r2SCAN+rVV10 predicts that the reaction H2O(g) → OH* + H* (dissociative adsorption; OH goes to the Si atom and H to the Ge atom) at the two atoms of one dimer (bare Si and bare Ge) on otherwise H-saturated Si(001)(2×1) (2.36 nm² surface cell) has a TS distance between the O and Si atoms that become bonded of 1.82 Å, a TS distance between the H and Ge atoms that become bonded of 1.89 Å, a TS bond length of the O–H bond that is cleaved of 1.25 Å and a lower bound on ν_imag at the transition state of 1240 cm⁻¹.